BiO6Sr2Ta (#38) / DFT (PBE) / calculated bandgap energy: 1.16 eV
NbSSe (P-6m2), P-6m2 order with 5% unlike pairs / PET-OMat-S (machine-learned potential) (remark: doubtful: it includes the strain energy of another functional's geometry) / E_f: -0.90 eV per atom